Computed values

CuSrO2 in P42/mmc, element: Cu; PBEsol+U+V; average U value from linear response theory: 10.25 eV; metal–ligand Hubbard ⟨V⟩ (LR): 1.36 eV; fraction of d character at the top of the valence band in PBEsol+U+V: 6 %
rubidium cobalt trichloride in Pm-3m, element: Co; PBEsol+U+V; average U value from linear response theory: 6.50 eV; metal–ligand Hubbard ⟨V⟩ (LR): 0.35 eV; fraction of d character at the top of the valence band in PBEsol+U+V: 2 %
Co2Mn3F10 in C2/m, element: Mn; PBEsol+U+V; average U value from linear response theory: 5.51 eV; metal–ligand Hubbard ⟨V⟩ (LR): 0.91 eV; fraction of d character at the top of the valence band in PBEsol+U+V: 51 %
TcCuBa2O5 in Pmmm, element: Tc; PBEsol+U+V; average U value from linear response theory: 5.01 eV; metal–ligand Hubbard ⟨V⟩ (LR): 1.45 eV; fraction of d character at the top of the valence band in PBEsol+U+V: 28 %
FeCoRb2O4 in Pc, element: Co; PBEsol+U+V; average U value from linear response theory: 7.21 eV; metal–ligand Hubbard ⟨V⟩ (LR): 1.70 eV; fraction of d character at the top of the valence band in PBEsol+U+V: 20 %
V2F5 in C2/c, element: V; PBEsol+U+V; average U value from linear response theory: 6.01 eV; metal–ligand Hubbard ⟨V⟩ (LR): 1.31 eV; fraction of d character at the top of the valence band in PBEsol+U+V: 75 %
manganic fluoride in P312, element: Mn; PBEsol+U+V; average U value from linear response theory: 5.76 eV; metal–ligand Hubbard ⟨V⟩ (LR): 0.72 eV; fraction of d character at the top of the valence band in PBEsol+U+V: 44 %
beta-manganese monosulfide in F-43m, element: Mn; PBEsol+U+V; average U value from linear response theory: 6.09 eV; metal–ligand Hubbard ⟨V⟩ (LR): 0.39 eV; fraction of d character at the top of the valence band in PBEsol+U+V: 20 %
CrVO(PO4) in C2/c, element: Cr; PBEsol+U+V; average U value from linear response theory: 6.68 eV; metal–ligand Hubbard ⟨V⟩ (LR): 1.27 eV; fraction of d character at the top of the valence band in PBEsol+U+V: 71 %
PaMnF7 in Imma, element: Mn; PBEsol+U+V; average U value from linear response theory: 6.69 eV; metal–ligand Hubbard ⟨V⟩ (LR): 1.38 eV; fraction of d character at the top of the valence band in PBEsol+U+V: 49 %
FeCoF6 in P21/c, element: Co; PBEsol+U+V; average U value from linear response theory: 6.74 eV; metal–ligand Hubbard ⟨V⟩ (LR): 1.41 eV; fraction of d character at the top of the valence band in PBEsol+U+V: 17 %
MnLi2KF6 in P-1, element: Mn; PBEsol+U+V; average U value from linear response theory: 5.27 eV; metal–ligand Hubbard ⟨V⟩ (LR): 1.29 eV; fraction of d character at the top of the valence band in PBEsol+U+V: 52 %
CrSrCl4 in I4/mcm, element: Cr; PBEsol+U+V; average U value from linear response theory: 5.91 eV; metal–ligand Hubbard ⟨V⟩ (LR): 0.46 eV; fraction of d character at the top of the valence band in PBEsol+U+V: 6 %
CrBe2F6 in I4/m, element: Cr; PBEsol+U+V; average U value from linear response theory: 6.21 eV; metal–ligand Hubbard ⟨V⟩ (LR): 1.47 eV; fraction of d character at the top of the valence band in PBEsol+U+V: 68 %
TiCuLu2O6 in P21/c, element: Cu; PBEsol+U+V; average U value from linear response theory: 9.33 eV; metal–ligand Hubbard ⟨V⟩ (LR): 0.69 eV; fraction of d character at the top of the valence band in PBEsol+U+V: 9 %
dicobalt silicate in I-42d, element: Co; PBEsol+U+V; average U value from linear response theory: 7.60 eV; metal–ligand Hubbard ⟨V⟩ (LR): 1.19 eV; fraction of d character at the top of the valence band in PBEsol+U+V: 14 %